Computed values

RPBE predicts that a Si dangling bond (backed by two C and one N) near the interface of nitrided SiO2 on 4H-SiC(11-20) (0.6 Å into the 4H-SiC from interface 1, total charge 0, reaction: Si-H + NH3 → Si-NH2 + H2) (remark: one path at one site in one model; not checked against measurements) has a forward barrier of 3.20 eV, a reverse barrier of 3.93 eV and a reaction energy (final less initial state) of -0.73 eV. HSE06 on r2SCAN geometries predicts that an In atom (neighbours O at 2.12, 2.12, 2.20 and 2.20 Å; H at 1.84 Å; nearest metal Ga at 3.19 Å; 1.84 Å from the defect) at an O vacancy holding two H (charge +2; as one H on metal and a hydroxyl; the missing O was bonded to 2 In, 1 Ga and 1 Zn; nearest metals In at 2.0 Å, In at 2.2 Å, Ga at 2.2 Å, Zn at 2.9 Å and Ga at 3.4 Å) in a-In–Ga–Zn–O with cation ratio In:Ga:Zn = 3:1:2 (remark: such values missed their lab check, which had only other elements; a learned potential made the glass) has a quadrupole coupling C_Q of ¹¹⁵In of -169 MHz and a field-gradient asymmetry η of 0.52. scalar-relativistic CCSD(T) gives an isolated pair of neutral C and Y atoms (lowest electronic state found, relative to the separate atoms) (remark: not checked against measurements) an interaction energy (0.4 Å apart) of 969.5 eV, an interaction energy (0.45 Å apart) of 702.3 eV, an interaction energy (0.5 Å apart) of 521.8 eV, an interaction energy (0.6 Å apart) of 305.3 eV, an interaction energy (0.7 Å apart) of 184.4 eV and an interaction energy (0.8 Å apart) of 110.3 eV. r2SCAN+rVV10 gives atomic Cl adsorbed on Si0.5Ge0.5(100)-(2×1), with one H on each dimer atom (areal density of adsorbates: 0.82 nm⁻²) (remark: one random arrangement of the alloy; a bond of the surface opens) a deformation energy of the surface of 1.47 eV, an interaction energy of the deformed adsorbate and surface of -3.72 eV, a nonlocal dispersion term of the adsorption energy of -0.12 eV, a zero-point energy change on adsorption of 0.03 eV and a highest harmonic wavenumber of the adsorbate of 367 cm-1. r²SCAN predicts that H at an interstitial site in the Σ3(111)[1-10] symmetric tilt grain boundary of bcc Mo (0.17 nm² of boundary per H atom, tensile test along the boundary normal at T = 0 K, in-plane lattice constants held fixed, 30-site bicrystal, shortest in-plane dimension 4.5 Å, boundary separation 14 Å, zero strain at the length of the solute-free bicrystal) (remark: not fully relaxed) has a radius of the largest void, to the nearest nucleus (at 18% strain) of 2.7 Å and a largest lateral slip between neighbouring atoms (at 18% strain) of 1.8 Å. optB88-vdW//r2SCAN+rVV10 predicts that the reaction O-H* + HfCp2Cl2 → O-Hf(C5H5)2Cl* + HCl (HfCp2Cl2 = dichlorobis(cyclopentadienyl)hafnium) on amorphous WO3, OH coverage 4.1 nm⁻² (native WOx model) (in-plane cell area 1.46 nm²) (remark: not checked against measurements; a structure isn't fully relaxed; one patch of a glass that a learned potential made) has a reaction energy (from the separated reactants to the adsorbed products) of -1.02 eV, a reaction energy (from the separated reactants to the separated products) of -0.46 eV and a desorption energy of the gaseous product of 0.56 eV. PBEsol ΔSCF on HSE06 geometries predicts that an As atom (bonded to 1 Al at 2.45 Å and 3 Ga at 2.46 Å; 2.1 Å into the Al0.25Ga0.75As from the interface) in a stack of pseudomorphic Al0.25Ga0.75As on GaAs(001) (remark: atoms' shifts narrowly missed their lab check; one small model of the interface; the alloy is an ordered stand-in; includes this model's interface dipole) has a core-level As 3d binding-energy shift (relative to the mean line inside the GaAs) of -0.04 eV, an initial-state part of the As 3d shift (relative to the mean line inside the GaAs) of -0.09 eV and a final-state (screening) part of the As 3d shift (relative to the mean line inside the GaAs) of 0.05 eV. r²SCAN gives a Zn atom (bonded to 5 O; 3.35 Å from the defect) at interstitial H (charge -1; as a hydroxyl; nearest metals Ga at 2.5 Å, Ga at 2.5 Å, Ga at 2.8 Å, Ga at 2.9 Å and In at 3.0 Å) in glassy InGaZnO4 (remark: such values missed their lab check; a learned potential made the glass; metals trap two of the electrons, and in HSE06 such forms are almost never as stable as charge +1; includes a lasting rearrangement of the glass) a quadrupole coupling C_Q of ⁶⁷Zn of -12.3 MHz and a field-gradient asymmetry η of 0.85. rev-vdW-DF2//r2SCAN+rVV10 predicts that the reaction Zr(hfac)3* + F* → Zr vacancy + ZrF(hfac)3(g) at a top Zr atom (originally bonded to already come out onto the surface, 6.4 Å from its site, and has 6 F) on fluorinated m-ZrO2(-111) with 18.0 F/nm² (1.33 nm² cell of a rebuilt version of the surface) (remark: not checked against measurements; crowded by its periodic images; the surface has many rebuilt forms, and lower ones may exist; the surface is metastable, as it has a lower form) has a desorption energy of the etch product of 2.36 eV. rev-vdW-DF2//r2SCAN+rVV10 gives HfCp2Cl2 adsorbed on hydroxylated anatase TiO2(001), with 4.7 terminal OH per nm² (coverage 0.78 per nm², intact) (remark: not checked against measurements; the real surface's reconstruction is left out) an adsorption energy (negative if bound) of -0.84 eV. rev-vdW-DF2 on r2SCAN+rVV10 geometries gives Al adatom on a free-standing InSe monolayer containing a single top-layer Se vacancy (remark: the same calculation in r2SCAN+rVV10 missed its lab check; a lower state that displaces an atom of the sheet isn't counted) a binding energy (at its deepest site, against the free atom, positive if bound) of 2.21 eV and an energy relative to an adatom on the pristine sheet (at its deepest site) of -0.78 eV. r2SCAN+rVV10 predicts that antipolar orthorhombic (Pbca) HfO2 with Si on 12.5% of the cation sites, with the dopants clustered on neighbouring sites (fully relaxed Hf28Si4O64 supercell) (remark: not checked against measurements; the monoclinic phase is strongly distorted) has an energy relative to the monoclinic phase of 91.2 meV per formula unit.